Computed values

formula & case & method & gain in potential energy (at 100.53 fs) [eV] & gain in potential energy (at 124.87 fs) [eV] & gain in potential energy (at 150.03 fs) [eV] \\
\hline
(0001) surface of 4H-SiC with every top-layer Si capped by a single H & recoil ejection of SiH from the surface, T = 0 K, supercell area 0.98 nm², one trajectory following a 13.21 eV outward normal recoil of the whole SiH species, with its Si atom 1.49 Å deeper than the topmost atom and 3 Si–C bonds to the surface & r2SCAN molecular dynamics & 10.92 & 11.38 & 11.16 \\